DFT results

Task: estimate the HISS result for an O dangling bond (backed by one Si) near the interface of SiO2 on 3C-SiC(001) (3.6 Å into the a-SiO2 from interface 1) (remark: one site in one model; shallow levels aren't counted; its depth differs with its charge).
Answer: stable charge with the Fermi level at the VBM of 3C-SiC 0.00 e and stable charge with the Fermi level at the CBM of 3C-SiC -1 e